Calculated properties

Calculations on (dimethylamino)dimethyl(octyl)silane adsorbed on amorphous HfO2 with 6.7 OH per nm² (2.39 nm² cell) with HSE06-D3(BJ)//r2SCAN+rVV10 (remark: not checked against measurements; includes a rearrangement of the surface; one patch of a glass that a learned potential made) yield an energy change on adsorption of the intact molecule (negative if bound) of -2.14 eV.